orthorhombic Nb3N [#62] by r2SCAN -> density of states at the Fermi level 0.30 per eV per atom
C3H4N4O [P21/c] by HSE06 -> theoretical minimum direct band gap 5.34 eV, theoretical band gap with SOC 5.24 eV
monoclinic AcK2SbTe4 [#10] by r2SCAN+rVV10 -> me* 0.28 m_e
monoclinic Sn2NiY2 [#12] by r2SCAN -> heat of formation -0.75 eV/atom